| compound | system | theory | remark | ΔBE(Zr 3d5/2) vs. the substrate peak [eV] |
|---|---|---|---|---|
| hydroxylated m-ZrO<sub>2</sub>(-111) slab with 4.5 bridge-bonded OH per nm² of surface | surface Zr atom (bonded to 6 O, and to O of the adsorbate; 1.3 Å below the adsorbate-free surface's top heavy atom) beside the adsorbed product of the step O-Zr(C5H5)(NMe2)2* + H2O → O-Zr(C5H5)(NMe2)(OH)* + HNMe2 (earlier: ZrCp(NMe2)3 binds at O-H and loses NMe2 as HNMe2), 0.75 nm⁻² coverage | HSE06 ΔSCF on r²SCAN+rVV10 geometries | its lab check passed, but had no case like this; the product may have lower forms; less sure for a transition metal in a compound | 0.31 |